LAK on r2SCAN geometries gives an O atom (bonded to 2 Ga and 1 Zn; 3.92 Å from the defect) at interstitial H (charge -1; as a hydroxyl; nearest metals Zn at 2.4 Å, Ga at 2.5 Å, Ga at 2.7 Å, Zn at 2.9 Å and Zn at 2.9 Å) in amorphous InGaZnO4 (remark: such values missed their lab check; a learned potential made the glass; it may ionize in a larger cell; metals trap two of the electrons, and in HSE06 such forms are almost never as stable as charge +1) a ¹⁷O QCC (C_Q) of 4.20 MHz.